DFT results

At the r2SCAN+SOC level, Ta3WMo (C2/m) shows a density of states within about 0.2 eV of the Fermi level of 0.753 states/eV per atom.

According to r2SCAN50, SnGeS2Se2 (P222) (remark: doubtful: it includes the strain energy of another functional's geometry) has an energy of mixing from SnSSe and GeSSe in the Pccm structure of 3.475 meV/atom.

At the PET-OMat-S (machine-learned potential) level, Gd6AsO8 (Cm) (near pair) (remark: doubtful: the cells may differ in a second way, such as a distortion that only some of them made, so their differences needn't come from the stated change) shows an interaction energy of the pair (negative for attraction) of -6.136 eV.

At the DFT-PBEsol level, ordered In0.6Ga0.4Te (C2/m) shows a lattice constant a of 7.374 Å, a lattice constant b of 4.261 Å and a lattice constant c of 17.54 Å.

According to SCAN+rVV10, sulfur-site chlorine in CsAu3S2 (P-3m1) (1 out of 12) has a computed widest gap near the Fermi level of 1.557 eV and a computed gap between filled and empty levels of 0.370 eV.

At the DFT-PBEsol level, a neutral Ni vacancy (site 2 of 3) in Fe4PtNi3 (P4/mmm) (32-atom cell, from the pure elements) shows a defect formation energy of 1.96 eV.

According to DFT-r2SCAN, Ta5Re6Si (Cmmm) has a density of 17.99 g/cm³, a mean distance to the nearest neighbour of 2.717 Å, a lattice constant a of 4.472 Å, a lattice constant b of 13.41 Å, a lattice constant c of 6.311 Å and a mean distance from Ta to its 8 nearest neighbours of 2.739 Å.

At the DFT-r2SCAN level, the (110) facet of ordered Rb0.5K0.5Cl (Fm-3m) (8.1 Å thick layer) shows an electron affinity of 0.78 eV.

At the DFT-PBEsol level, yttrium-site europium in orthorhombic YTiO3 (1 out of 8) shows a lattice constant a of 5.624 Å, a lattice constant b of 7.608 Å, a lattice constant c of 5.289 Å, a mean distance from the doped site to its 8 nearest neighbours of 2.529 Å and a change in volume per atom of 0.461 %.

According to HISS, FeCoNi3Pt3 (C2/m) (remark: doubtful: the cell and its end members may not have kept one structure) has an energy of mixing from FeCoPt6 and FeCoNi6 in the Fm-3m structure of -216.0 meV/atom.

At the DFT-PBEsol level, iron-site aluminum in cubic perovskite SrFeO3 (Pm-3m) (1 out of 8) shows a density of states within about 0.4 eV of the Fermi level of 0.230 states/eV per atom, a net spin moment of the cell of 23.52 μB and a largest spin moment on one atom of 2.721 μB.

According to DFT-HSE06, hafnium-site tantalum in MnHfF6 (Fm-3m) (1 out of 4) has a computed widest gap near the Fermi level of 3.206 eV, a computed gap between filled and empty levels of 1.970 eV, a net spin moment of the cell of 21 μB and a largest spin moment on one atom of 4.665 μB.

At the MACE-MPA-0 (machine-learned potential) level, the (10-10) facet of Hf5In (P-62m) (9.4 Å thick layer) shows a surface energy of 1.97 J/m².

At the DFT-r2SCAN level, a (11-20) film of SrAgCu (about 11 Å thick, with Cd for the outermost Ag) (remark: doubtful) shows a density of states within about 0.2 eV of the Fermi level of 0.434 states/eV per atom.

According to HISS+SOC, the (001) surface of IrInO4 (P2/c) (7.9 Å film) has an ionization potential of 7.60 eV.

At the DFT-HSE06 level, a neutral vacant rubidium site in Rb2Se5 (C2/m) (28-atom cell, Se-rich growth conditions) (remark: doubtful: it includes the strain energy of another functional's geometry) shows a defect formation energy of 0.82 eV.